| Crystal | Case | Method | Remark | Result |
|---|---|---|---|---|
| polar orthorhombic (Pca21) HfO2 with Sr on 3.12% of the cation sites and compensating vacancies on 1.56% of the O sites | ε_biax = +3%, (111) film, one Hf31SrO63 SQS, monodomain, axes: 1 long, 3 along P (P = 0 in fluorite) | DFT-PBEsol | not checked against measurements; functionals disagree widely | piezoelectric stress constant e33 -1.72 C/m² |
| wurtzite AlN with Zn on 12.5% of the cation sites and compensating vacancies on 4.17% of the N sites | stress-free, one quasi-random Al42Zn6N46 cell, single domain | DFT-PBEsol | not checked against measurements | piezoelectric stress constant e33 1.51 C/m²; piezoelectric stress constant e31 -0.58 C/m²; piezoelectric stress constant e15 -0.34 C/m²; piezoelectric stress constant e31,f of a clamped thin film -1.06 C/m² |
| wz-AlN:Mg,Zr with 16.7% Mg and 16.7% Zr as percentages of all cation sites | zero external stress, random alloy modelled by one Al32Mg8Zr8N48 SQS, no domain walls | DFT (LDA) | not checked against measurements | piezoelectric stress constant e33 2.61 C/m²; piezoelectric stress constant e31 -0.76 C/m²; piezoelectric stress constant e15 -0.34 C/m²; piezoelectric stress constant e31,f of a clamped thin film -2.30 C/m² |
| polar orthorhombic (Pca21) HfO2 with Ca on 6.25% of the cation sites and compensating vacancies on 3.12% of the O sites | ε_biax = -2%, (001) film, one Hf30Ca2O62 SQS, monodomain, axes: 1 long, 3 along P (P = 0 in fluorite) | DFT (LDA) | not checked against measurements | piezoelectric stress constant e33 -0.79 C/m²; piezoelectric stress constant e31 -0.18 C/m²; piezoelectric stress constant e32 -1.49 C/m²; piezoelectric stress constant e15 0.11 C/m²; piezoelectric stress constant e24 0.73 C/m² |